Simulation summary

Mn2Fe6GeAs7 (Pm, #6) by r2SCAN meta-GGA => V/N 14.6 Å³/atom
La2Cu3O6 (Cmmm, #65) by r²SCAN+U+rVV10 => V/N 12.7 Å³/atom
RbSr3Cu11GaO16 (Cm, #8) by HSE06 hybrid DFT => V/N 14.2 Å³/atom
W2CoIn (Cmcm, #63) by r2SCAN meta-GGA => V/N 16.5 Å³/atom
SrPtO3 (P63cm, #185) by r2SCAN meta-GGA => V/N 14.0 Å³/atom
Pb2TeO6 (P312, #149) by r²SCAN+rVV10 => V/N 15.1 Å³/atom
Ta7V7WPoO40 (Cm, #8) by r²SCANh => V/N 16.2 Å³/atom
YNi4Sn (Cmmm) by r2SCAN meta-GGA => V/N 15.0 Å³/atom